First-principles data

crystal & space group & system & functional & remark & ΔE$_{overall}$ per atom removed [eV] \\
\hline
β-ZrF$_{4}$(100) with one additional formula unit of ZrF$_{4}$ & - & reaction Zr* + 4 F* + 4 HCOOH(g) → Zr(HCOO)4(g) + 4 HF(g) at the added Zr atom (originally bonded to 6 F), 1.54 nm^2 surface supercell & HSE06-D3(BJ)//r2SCAN+rVV10 & r2SCAN+rVV10 missed its lab check on which materials etch & 2.52 \\
LaCl$_{3}$ (bulk) & P63/m & etch reaction LaCl3(s) + 2 C2H6(g) → LaCl(C2H5)2(g) + 2 HCl(g) & HSE06-D3(BJ)//r2SCAN+rVV10 & only r2SCAN+rVV10 has a lab check's verdict & 8.92 \\
fluorinated m-ZrO$_{2}$($\bar{1}$11) with 18.0 F/nm² & - & reaction Zr* + 4 F* + 2 Si(CH3)3(OCH3)(g) → Zr vacancy + ZrF2(OCH3)2(g) + 2 SiF(CH3)3(g) at a top Zr atom (originally bonded to 6 F; already out on the surface, 6.4 Å from its lattice site), surface: rebuilt, cell area: 1.33 nm² & ωB97M-V//r2SCAN+rVV10 & r2SCAN+rVV10 missed its lab check on which materials etch; the surface has many rebuilt forms, and lower ones may exist; the surface is metastable, as it has a lower form & 2.29 \\
amorphous ZrF4 & - & reaction Zr* + 4 F* + 4 SiI4(g) → Zr vacancy + ZrI4(g) + 4 SiFI3(g) at a top Zr atom (originally bonded to 6 F), 1.39 nm² cell & rev-vdW-DF2//r2SCAN+rVV10 & r2SCAN+rVV10 missed its lab check on which materials etch; one site of one small amorphous model & 1.71 \\
SnF$_{4}$ (bulk) & I4/mmm & etch reaction SnF4(s) + 2 NMe3(g) → SnF4(NMe3)2(g) & rev-vdW-DF2//r2SCAN+rVV10 & only r2SCAN+rVV10 has a lab check's verdict & -1.17 \\